First-principles data

| Crystal | Space group | Case | Theory | Remark | Binding energy (positive if they attract) [eV] |
|---|---|---|---|---|---|
| Ru | P63/mmc | O-S pair (interstitial O and S on Ru's site), 96-site supercell, 2.11 Å apart, sharing no host neighbours, O beside 3 Ru | RPBE on rescaled r2SCAN geometries | not checked against measurements; the interaction reaches far, so further shells and periodic images may matter | 1.217 |